First-principles data

formula, space group, functional, remark, result
LaMgCuGa2, No. 119, r2SCAN meta-GGA, -, V_zz(Ga) 2.46 ×10²¹ V/m²; (V_xx − V_yy)/V_zz at the Ga site 1; unsigned quadrupole coupling constant (QCC) of Ga 10.2 MHz; highest Ga NQR frequency 5.86 MHz
RbHP2O6, No. 15, r2SCAN meta-GGA, -, calculated minimum direct energy gap 6.13 eV
Sc3Mn2Si3, No. 63, r2SCAN meta-GGA, -, shear modulus 74.9 GPa; Young's modulus 180 GPa; Poisson's ratio (μ) 0.20; calculated density 4.04 g/cm^3; hydrostatic bulk modulus 98.8 GPa; universal anisotropy factor A_U 0.26
LaInSn2Br8, No. 10, r2SCAN+rVV10, -, "calculated direct gap E_g,dir with spin-orbit coupling included 2.34 eV"
CuScW2O8, No. 2, r2SCAN meta-GGA, -, shear modulus 58.9 GPa; Young's modulus 151 GPa; Poisson's ratio (μ) 0.28; calculated density 7.02 g/cm^3; hydrostatic bulk modulus 103 GPa; universal anisotropy factor A_U 0.89
Cs3NdSm2Te6, C2/m, HSE06 hybrid DFT, 4f levels left out, "calculated minimum direct energy gap 2.44 eV; calculated SOC-corrected band gap 1.58 eV; calculated direct gap E_g,dir with spin-orbit coupling included 2.31 eV"
CeCo2Ge2, I4/mmm, r2SCAN meta-GGA, -, reflectivity at 450 nm 37 %; reflectivity at 550 nm 41 %; reflectivity at 633 nm 48 %; reflectivity at 650 nm 49 %
LaMgCdGe2, No. 119, r2SCAN meta-GGA, -, real dielectric function ε_1(633 nm) 4.1; imaginary part of the dielectric function at 633 nm 22